Computed values

protolytic cleavage of a ligand from PtCl₂(CO)₂ by CH₃C(O)OH yielding Pt(CH₃C(O)O)Cl(CO)₂ and HCl in the gas phase | ωB97X-D3(BJ) | length of the first reactant's platinum–chlorine bond undergoing reaction 2.28 Å | Mayer bond order of the reacting Pt-Cl bond in the first reactant 0.81 | Hirshfeld charge of Pt in the first reactant 0.33 e | length of the reacting H–O bond in the second reactant 0.97 Å | Mayer bond order (MBO) of the reactive H–O bond in the second reactant 0.95